r2SCAN meta-GGA gives PbPoO3 (space group P4_1) a magnetic moment of 0.00 μB/atom. r2SCAN+rVV10 gives HfHgS3 (space group C2/m) a magnetic moment of 0.00 μB/atom.